First-principles data

r2SCAN+rVV10 run on CIPS (CuInP₂S₆) (Cc) finished: n(Cu 3d) per atom summed over filled states = 9.7, barycentre of the filled part of the Cu 3d band referenced to the valence band edge Ev = -1.24 eV, n(In 5s) per atom summed over filled states = 1.0, barycentre of the filled part of the In 5s band referenced to the valence band edge Ev = -6.26 eV, n(In 5p) per atom summed over filled states = 1.6, n(P 3p) per atom summed over filled states = 2.9
r2SCAN run on Ti₂GaC MAX phase (P6₃/mmc) finished: n(C 2p) per atom summed over filled states = 3.4, band center ε_2p − EF of occupied C states = -3.43 eV
r2SCAN run on Pd₂InO₄ (I4₁/a) finished: n(O 2p) per atom summed over filled states = 4.9, band center ε_2p − EF of occupied O states = -3.52 eV
r2SCAN run on V12Fe3Co (Pmmm) finished: n(V 3d) per atom summed over filled states = 4.0, band center ε_3d − EF of occupied V states = -1.76 eV, n(Fe 3d) per atom summed over filled states = 6.8, band center ε_3d − EF of occupied Fe states = -2.20 eV, n(Co 3d) per atom summed over filled states = 7.8, band center ε_3d − EF of occupied Co states = -2.20 eV
r2SCAN run on Mg₈Ir₂Ag (C2/m) finished: n(Ir 5d) per atom summed over filled states = 8.8, band center ε_5d − EF of occupied Ir states = -2.23 eV, n(Ag 4d) per atom summed over filled states = 9.9, band center ε_4d − EF of occupied Ag states = -5.24 eV
r2SCAN run on La₃Zn₄Ge₄ (C2/m) finished: n(La 5d) per atom summed over filled states = 2.4, band center ε_5d − EF of occupied La states = -2.36 eV, n(La 4f) per atom summed over filled states = 0.2, band center ε_4f − EF of occupied La states = -1.79 eV, n(Zn 3d) per atom summed over filled states = 9.9, band center ε_3d − EF of occupied Zn states = -7.75 eV
r2SCAN+rVV10 run on Ba₂Ce₃S₈ (C2/m) finished: n(Ba 5p) per atom summed over filled states = 6.0, barycentre of the filled part of the Ba 5p band referenced to the valence band edge Ev = -11.64 eV, n(Ce 5d) per atom summed over filled states = 2.1, n(Ce 4f) per atom summed over filled states = 1.0, barycentre of the filled part of the Ce 4f band referenced to the valence band edge Ev = -0.57 eV, n(S 3p) per atom summed over filled states = 4.7
r2SCAN run on K₄WO₅ (P1̄) finished: n(K 3p) per atom summed over filled states = 5.9, barycentre of the filled part of the K 3p band referenced to the valence band edge Ev = -12.31 eV, n(W 5d) per atom summed over filled states = 3.1, barycentre of the filled part of the W 5d band referenced to the valence band edge Ev = -3.69 eV, n(O 2p) per atom summed over filled states = 5.0, barycentre of the filled part of the O 2p band referenced to the valence band edge Ev = -1.79 eV
r2SCAN run on Sr8In2Ga (C2/m) finished: n(Ga 4p) per atom summed over filled states = 3.6, band center ε_4p − EF of occupied Ga states = -0.92 eV
r2SCAN run on La₄RuPd (C2/c) finished: n(La 5d) per atom summed over filled states = 2.2, band center ε_5d − EF of occupied La states = -1.64 eV, n(La 4f) per atom summed over filled states = 0.2, band center ε_4f − EF of occupied La states = -1.67 eV, n(Ru 4d) per atom summed over filled states = 7.3, band center ε_4d − EF of occupied Ru states = -2.20 eV
r2SCAN+rVV10 run on TlRhF6 (C2/m) finished: n(Tl 6s) per atom summed over filled states = 0.7, barycentre of the filled part of the Tl 6s band referenced to the valence band edge Ev = -6.42 eV, n(Tl 6p) per atom summed over filled states = 0.5, barycentre of the filled part of the Tl 6p band referenced to the valence band edge Ev = -5.27 eV, n(Rh 4d) per atom summed over filled states = 7.0, barycentre of the filled part of the Rh 4d band referenced to the valence band edge Ev = -1.97 eV
r2SCAN run on SrAu₃Ge (I4mm) finished: n(Au 5d) per atom summed over filled states = 9.7, band center ε_5d − EF of occupied Au states = -4.63 eV, n(Ge 4s) per atom summed over filled states = 1.6, band center ε_4s − EF of occupied Ge states = -8.96 eV, n(Ge 4p) per atom summed over filled states = 3.4, band center ε_4p − EF of occupied Ge states = -3.51 eV